Computed values

Q: What does HSEsol+SOC give for Ga2NSb [Pmc21] (at 6 GPa)?
A: The N(E) within ~0.2 eV of EF is 0.116 states/eV per atom.

Task: estimate the DFT-LDA result for Zr2AlO (zirconium aluminum oxide) [P63/mmc].
Answer: N(E) within ~0.2 eV of EF 0.656 states/eV per atom